Simulation summary

Formula & Symmetry & Method & Volume [Å³/atom] \\
\hline
AsSb$_{3}$Se$_{2}$Te$_{4}$ & R3m, rhombohedral & r²SCAN+D3(BJ) & 29.7 \\